Simulation summary

V4O2HF7 (P1); PET-OMat-S (machine-learned potential); θ$_{D}$ from the mean sound velocity 443.5 K
InSc$_{2}$S (#160); PBEsol; θ$_{D}$ from the mean sound velocity 378.5 K
Zn$_{2}$CaRb$_{2}$S$_{4}$ (#12); PBEsol; θ$_{D}$ from the mean sound velocity 268.9 K
KCs$_{5}$H$_{4}$F$_{2}$ (#12); HSE06; θ$_{D}$ from the mean sound velocity 165.4 K